Calculated properties

| Compound | System | Theory | Remark | Result |
|---|---|---|---|---|
| low-density a-InGaZnO4 model with ρ = 5.24 g·cm⁻³ | O atom (bonded to 1 In, 1 Ga and 1 Zn; 2.00 Å from the defect) at an O vacancy holding two H (charge +2; as one H on metal and a hydroxyl; the missing O was bonded to 1 In, 1 Ga and 1 Zn; nearest metals Ga at 1.6 Å, Zn at 2.0 Å, Zn at 3.0 Å, In at 3.0 Å and In at 3.6 Å) | r2SCAN | such values missed their lab check; a learned potential made the glass | ¹⁷O C_Q 3.95 MHz; EFG asymmetry parameter η 0.51 |
| gaseous CaS | name: calcium monosulfide | ωB97X-D3(BJ) | - | ZPE 0.032 eV; harmonic frequency 520 cm⁻¹ |
| the gas-phase dissociative ionization e⁻ + Si(vinyl)3 → Si(vinyl)2⁺ + C2H3 + 2 e⁻ | - | CCSD(T)//ωB97X-D3(BJ) | not checked against measurements | thermochemical threshold at 0 K 10.72 eV |
| gaseous RuF(CO)4⁻ | singlet, anion of: tetracarbonylfluororuthenium | ωB97X-D3(BJ) | - | largest angle subtended at Ru by C and F 180 degrees |